* a-SiO2 slab with a surface OH concentration of 4.1 per nm², reaction O-H* + GaMe3 → O-GaMe2* + CH4 (first ligand exchange), 1.45 nm² cell: HSE06-D3(BJ)//r2SCAN+rVV10 (remark: not checked against measurements; one patch of a glass that a learned potential made) E(pre-reaction complex) − E(surface) − E(gas-phase reactant) -0.75 eV, net energy change from isolated reactants to isolated products -1.63 eV, reaction energy from separated reactants to separated products at the most favorable site found -1.76 eV, reaction energy from isolated reactants to adsorbed products (before desorption) -1.71 eV, gaseous product desorption energy 0.08 eV
* bare Si(001)-2×1 surface, reaction C2H2(g) → C2H2* (addition to dangling bonds; one C atom bonds to each site) at neighbouring atoms of two dimers in one row (bare Si and bare Si), 2.36 nm² cell: r2SCAN+rVV10 (remark: not checked against measurements) adsorption energy before reaction, E(adsorbed) − E(separated) -0.73 eV